r2SCAN predicts that CsPdO₂ (space group Cmcm) has a mass density of 4.68 g cm⁻³, an E_compound − E_competing phases of 25 meV per atom, a cohesive energy per atom of 3.58 eV atom⁻¹ and a DOS at E_F of 0.17 per eV per atom.

r2SCAN+U+rVV10 gives Fe₅O₃Cl₉ (space group Amm2) a mass density of 3.18 g cm⁻³ and an E_compound − E_competing phases of 69 meV per atom.

r2SCAN+rVV10 gives AgBiTe₂ (space group R3̄m) a formation enthalpy of -0.18 eV atom⁻¹.

HSEsol predicts that Ca2PdN2 (space group Immm) has a computed direct band gap of 2.60 eV and a mass density of 5.05 g cm⁻³.

PBE gives Li₁₀Be₂O₇ (space group P1) an average volume per atom of 8.6 Å^3/atom.

r2SCAN predicts that Li₂Th₃Sb₂O₄ (space group I4/mmm) has a net magnetization of 0.00 μB per atom.

vdW-DF3-opt2 gives La₅Te₄Br₂ (space group R3̄m) a net magnetization of 0.00 μB per atom.

r2SCAN+U gives Rb₂MnPdF₆ (space group P4/mmm) a maximum on-site magnetic moment of 4.17 Bohr magnetons, a J_s of 0.00 T and an E(lowest non-FM order) − E(FM) of -212 meV per magnetic atom.

r2SCAN+U predicts that Mn3SiO8 (space group P2) has an average volume per atom of 8.8 Å^3/atom.

r2SCAN predicts that KBi₂ (space group P6₃/mmc) has a mass density of 7.00 g cm⁻³, a cohesive energy per atom of 2.13 eV atom⁻¹ and a DOS at E_F of 0.44 per eV per atom.

r2SCAN+rVV10 gives BiCl3 (space group P63) a net magnetization of 0.00 μB per atom.

r2SCAN+U gives K₂CoF₆ (space group Fm3̄m) an average volume per atom of 15.1 Å^3/atom.

r2SCAN+U predicts that Cr₂O₃F (space group P1) has an E_compound − E_competing phases of 37 meV per atom.

r2SCAN predicts that rock-salt BaS (space group Fm-3m) has a formation enthalpy of -2.43 eV atom⁻¹. Experimentally, it has a formation enthalpy of -111.2 kcal/mol, or -2.411 eV/atom (291 K).

r2SCAN+U gives Cs₂FeAuF₆ (space group P4/mmm) a computed E_g of 1.80 eV.

PBE predicts that CsTl₄FeO₄ (space group I4̄) has an average volume per atom of 29.6 Å^3/atom.

HSE06 gives LuScF₆ (space group I4̄m2) an average volume per atom of 17.1 Å^3/atom.

r2SCANh gives MgBe₃Se₄ (space group I4̄2m) an average volume per atom of 19.3 Å^3/atom.

r2SCAN predicts that Ce₄Rh₁₂Si (space group Im3̄m) has a computed E_g of 0.00 eV.

r2SCAN gives HoSeF (space group P4/nmm) a mass density of 8.38 g cm⁻³ and an E_compound − E_competing phases of 41 meV per atom.

r2SCAN+D4 predicts that As₈S₁₆ (space group P4) has a computed direct band gap of 2.05 eV.

r2SCAN+rVV10 predicts that TlAuBr4 (space group P21/c) has a formation enthalpy of -0.48 eV atom⁻¹.

r2SCAN+U gives Rb₂NiAuF₆ (space group P4/mmm) a net magnetization of 0.00 μB per atom.

HSE06 with spin-orbit coupling gives K₂TlBi (space group Fm3̄m) a HSE06 band gap reduction due to spin-orbit coupling of 0.75 eV.